First-principles data

Cd2Zn2Hg2S3Se3 in P1, P1 order with 56% unlike pairs / hybrid DFT (HSE06) / calculated band gap 1.37 eV
Al5BNP3As2 in Pm, no. 6 / PET-MAD-S 1.6 (machine-learned potential) / volume 17.7 Å³/atom